Formula & Space group & Case & experiment & Method & Remark & Result \\
\hline
δ-GaSe & P6₃mc, No. 186 & 2D sheet, 1-layer & - & PET-OMAD-S+D3(BJ) (machine-learned potential) & - & cleavage energy E_cl 0.47 J/m² \\
Si₆C₅Ge & P1, No. 1 & neutral antisite silicon on the carbon sublattice (Si_C) (site 4 of 5), 24-atom simulation cell, with respect to the elemental phases & - & LDA & doubtful: it includes the strain energy of another functional's geometry & defect formation enthalpy ΔH_f 3.04 eV \\
MgO & Fm3̄m, No. 225 & - & band gap 7.8 eV (rock-salt, approximate) & HSE06@PBE & - & computed width of the largest electronic gap close to E_F 6.633 eV; computed HOMO-LUMO energy gap ΔE_HL 6.633 eV \\
Zn₄TeSe₃ & P4̄3m, No. 215 & neutral antisite zinc on the selenium sublattice (Zn_Se), 32 atoms/cell & - & PBE & - & maximum host-atom displacement 0.602 Å \\